First-principles data

cubic Zr3FeO (space group #221) (keeping the Zr3TiO lattice) was studied in AM05+SOC, where its near-Fermi-level density of states (DOS, window half-width ≈ 0.2 eV) equals 1.010 states/eV per atom, its largest local magnetic moment (spin contribution) equals 2.728 μ_B and its largest single-atom μ_orb (magnitude) equals 0.096 μ_B. Within DFT (PBEsol), rhombohedral WVC2 (space group #166) is found to have a ρ_0λ within the basal plane of 5.674 10⁻¹⁶ Ω m² and a (ρλ)_c of 5.998 10⁻¹⁶ Ω m². Within hybrid DFT (HSE06), monoclinic CsKSb2O4 (space group #5) is found to have an avg. distance from Cs to its 6 NNs of 3.210 angstrom and an avg. distance from K to its 6 NNs of 3.096 angstrom. Within MACE-MPA-0 (machine-learned potential), orthorhombic CaRu2C2 (space group #70) is found to have a softest optical mode frequency at q = 0 (negative if unstable) of 82.56 cm⁻¹. Within DFT (PBEsol), trigonal Ag3O (space group #162) is found to have a ρ_ph(300 K) in the ab plane of 45.13 micro-ohm cm, a phonon contribution to the c-axis resistivity at 300 K of 26.29 micro-ohm cm, a λ_ep of 0.170 and a 300 K electron mean free path of 11.56 nm. Within DFT (PBEsol), cubic MgHfNiZn (space group #216) is found to have an electrical resistivity at 300 K of 25.3 micro-ohm cm. Within PBEsol+DMFT, GeCu2O4 (space group C2/c) is found to have a maximum dynamically screened moment of a d shell in the paramagnetic state of 0.856 μ_B and a max. d-shell μ_inst of 0.939 μ_B. Within DFT (PBEsol), rhombohedral Ti2Si3C5 (space group #160) is found to have a softest optical mode frequency at q = 0 (negative if unstable) of 76.39 cm⁻¹, an average ε_∞ of 11.75, a lattice thermal conductivity (κ_xx + κ_yy + κ_zz)/3 at 300 K of 85.75 W/mK, a κ_L perpendicular to c at 300 K of 114.9 W/mK, an orientation-averaged phonon thermal conductivity at 300 K for isotopically pure material of 94.83 W/mK and a n_avg (long-wavelength limit, mean over directions) of 3.428.